compound	symmetry	case	theory	change in total magnetic moment [μ_B]
ZnSr2Ge2O7	P-42_1m, #113	neutral vacant Ge site, Ge-rich limit	r2SCAN	0.0